TaPdAl [I4mm, #107] by hybrid DFT (HSE06) -> lowest optical phonon at the zone centre (negative if imaginary) 120.5 cm⁻¹
MgHg4STe4 [Imm2] by PET-MAD-S 1.6 (machine-learned potential) -> formation energy -0.42 eV per atom
Ti6Nb2VZn3 [Cmmm, #65], +2.4% biaxial strain in the (001) plane by DFT (r2SCAN) -> lowest optical phonon at the zone centre (negative if imaginary) 42.92 cm⁻¹
NbMo [Fd-3m, #227], on the lattice of VMo by r2SCAN-L -> density of states within about 0.2 eV of the Fermi level 0.573 states/eV per atom, mean Fermi velocity 8.703 10⁵ m/s
Ba2Mg3Al [R-3m, #166] by hybrid DFT (HSE06) -> elastic constant C33 47.32 GPa, elastic constant C44 16.93 GPa, Poisson's ratio (Hill average) 0.241, longitudinal speed of sound in a polycrystal 3.824 km/s, transverse speed of sound in a polycrystal 2.234 km/s, elastic Debye temperature 232.9 K
Ir2Si [Fm-3m, #225] by PET-OMAD-S (machine-learned potential) -> bulk modulus 268 GPa
RuCo2Ni2 [R-3m, #166] by SCAN+rVV10 (remark: doubtful: it includes the strain energy of another functional's geometry) -> formation energy 0.12 eV per atom
In4Al3P7 [R3m] by PBEsol+D3(BJ) -> volume 22.9 Å³ per atom
KNa2Au3P2 [R-3m] by DFT-PBEsol (remark: doubtful: the gap is so narrow that the bands may be inverted) -> hole mass (harmonic mean over directions) 0.154 m_e
Li2CdSnS3Se [Cm] by GW (G0W0@HSE06) -> theoretical band gap 3.44 eV
KMg4Bi3 [P4/mmm, #123] by DFT (LDA) -> volume 30.0 Å³ per atom
KAlS2 [R-3m, #166] by PET-OMAD-S (machine-learned potential) (remark: without LO-TO splitting) -> highest zone-center phonon 422 cm⁻¹